Calculated properties

[r2SCAN] amorphous In-Zn-O with In:Zn = 2:1, O atom (bonded to 2 In and 2 Zn; 3.01 Å from the defect) at an O vacancy holding one H (charge -1; as H on metal; the missing O was bonded to 2 In and 2 Zn; nearest metals Zn at 1.8 Å, In at 1.8 Å, Zn at 2.3 Å, In at 2.3 Å and Zn at 3.3 Å) (remark: such values missed their lab check; a learned potential made the glass; the structure isn't a minimum in HSE06; it may ionize in a larger cell; metals trap two of the electrons, and in HSE06 such forms are almost never as stable as charge +1): NQCC C_Q for ¹⁷O = 2.67 MHz, quadrupolar asymmetry = 0.12
[LDA] wurtzite ZnO doped with Sc (8.33% of cation sites), charge-compensated by cation vacancies (4.17% of cation sites), stress-free, single Zn42Sc4O48 special quasirandom structure, collective polarization reversal through the hexagonal-BN-like intermediate: c-axis spontaneous polarization, half the polarization change on switching = 79.0 μC/cm²
[PBEsol] OH-covered monoclinic HfO2(-111) (2.3 terminal OH nm⁻², 2.3 bridging OH nm⁻²), band of the bend of OH bonded to Hf (one mode per cell) at the reacting site before the step O-H* + MoF6 → O-MoF5* + HF, slab model with a cell area of 1.3 nm² (remark: not checked against measurements; other bonds also changed, which the equation doesn't show): IR intensity per cell with the field normal to the surface = 19 km/mol
[harmonic transition-state theory on r²SCAN+rVV10//rev-vdW-DF2] the reaction Ru(dmbd)(CO)3* → Ru(CH3C(CH2)C(CH2)CH2)(CO)3* + H* on Ru(10-15) precovered with 5.9 O per nm², 1.69 nm² cell, dmbd: 2,3-dimethylbutadiene (remark: the same calculation in rev-vdW-DF2 missed its lab check on clean surfaces' barriers; the barrier may be too high, as the path starts above the reactants' lowest state; the layer rearranges into a higher form than its reference, and a lower one may exist; the search may have missed a lower arrangement of the layer; may be too fast, as any rise to the separated fragments isn't counted): 200 °C forward rate constant, log10(k/s⁻¹) = 1.0, 300 °C forward rate constant, log10(k/s⁻¹) = 3.1, 400 °C forward rate constant, log10(k/s⁻¹) = 4.5, decadic logarithm of the reactive sticking coefficient at 300 °C in the absence of blocking by the layer = 0.0
[HSE06-D3(BJ)//r²SCAN+rVV10] ZnF2 bulk (space group P42/mnm), etch reaction ZnF2(s) + iPrOH(g) → ZnF(OiPr)(g) + HF(g) (remark: only r2SCAN+rVV10 has a lab check's verdict): overall reaction energy per atom removed = 2.86 eV
[HISS] vacant O site with Cl introduced at the defect near the boundary between HfO2 and (001)-oriented Si, depth 0.3 Å into a-HfO2 above interface 1, the upper Si(001) face (remark: one site in one model; the defect moves or rebonds away from this site; a nearby site is lower; includes a wider rearrangement of the stack; not checked against measurements): energy gained on binding a free chlorine atom when the Fermi level lies at the valence band maximum of silicon = 4.60 eV, binding energy Eb with respect to a free Cl atom (EF at Si mid-gap, Eb > 0 if bound) = 3.89 eV, Cl binding energy with respect to the isolated atom, Fermi energy at the conduction-band edge of Si (positive if binding is favourable) = 3.19 eV
[PBEsol with a finer k-mesh on r²SCAN+rVV10 geometries] short-circuited Pt(111)/wurtzite Al0.67Sc0.33N(0001)/Pt(111) capacitor, 8 cation planes thick, ordered alloy with zigzag chains of the rarer cation, fcc Pt strained to fit the film, abrupt single-domain model, with 1 N removed and 1 O added for each outermost cation at its top interface, polarized away from the top interface (remark: the same calculation in HSE06 missed its lab check): Schottky barrier for electrons ΦBn (P away from the contact) = 1.50 eV, electron barrier height for polarization directed toward the interface = 1.85 eV, EF − EV at the interface that the polarisation points away from = 1.39 eV, hole Schottky barrier height with polarization pointing toward the interface = 1.05 eV
[r²SCAN on r²SCAN+rVV10 geometries] clean anatase TiO2(101), N atom (bonded to 2 C, and to Ti of the surface) of intact adsorbed pyridine, surface concentration Γ = 0.86 nm⁻²: ground-state QTAIM charge of N = -1.35 e, net Bader charge of the core-ionized nitrogen atom, core-hole charge included = -1.21 e, Bader electrons gained by the adsorbate upon core-hole creation (overestimates the charge transfer) = 0.15
[PBE0-D4//rev-vdW-DF2] solid Ru(C20H28) (C20H28 has SMILES CC(C)(C)C([c-]1cccc1)C([c-]1cccc1)C(C)(C)C), molecular crystal, space group P21212, 2 formula units per primitive cell, an ordered model of a disordered crystal (remark: the same calculation in rev-vdW-DF2 missed its lab check on differences between like compounds; melting and decomposition are ignored; this method overstates metal-organics' vapor pressures, on average over tenfold): log10 of the vapor pressure in Pa at 25 °C = -0.9, log10 of the vapor pressure in Pa at 125 °C = 3.3, log10 of the vapor pressure in Pa at 175 °C = 4.7, log10 of the vapor pressure in Pa at 225 °C = 5.8, T_subl at p_sat = 1 Torr = 364 K
[binary-encounter-Bethe (BEB) theory on G0W0 levels//ωB97X-D3(BJ)] gaseous In(OMe), name: methoxoindium (remark: not checked against measurements): total electron impact ionisation cross-section at 10 eV = 0.221 Å², total electron impact ionisation cross-section at 12 eV = 0.915 Å², total electron impact ionisation cross-section at 15 eV = 1.98 Å², total electron impact ionisation cross-section at 20 eV = 3.94 Å², total electron impact ionisation cross-section at 30 eV = 6.64 Å², total electron impact ionisation cross-section at 50 eV = 9.11 Å²
[HSE06] HfZrO4 (space group No. 7), Al atom occupying a Zr lattice site next to a H interstitial, polar orthorhombic phase, Hf and Zr in alternate (001) planes, charge +1, spin 1/2, about C1 symmetry, nucleus: Al with 5 O at 1.85 to 1.97 Å and 1 H at 2.13 Å, part of the defect, 2.52 Å from the atom with the most spin (remark: a lower, rearranged state exists; the isotropic part lacks core polarization): aluminum-27 A-tensor principal value closest to zero = -5.84 MHz, intermediate-magnitude principal component of A(²⁷Al) = -7.98 MHz, largest-magnitude principal value of the ²⁷Al hyperfine tensor = -8.02 MHz
[HSE06] interstitial H near the Al2SiO5/GaN(0001) interface, 0.3 Å into GaN from interface 2, N face (000-1) of GaN against Al2SiO5, bonded to 1 N at charge +1 and to 1 Si at charge -1 (remark: one site in one model; shallow levels aren't counted): stable charge state at the VBM of GaN = 1 e, lowest-energy charge state with the Fermi level at the GaN CBM = -1 e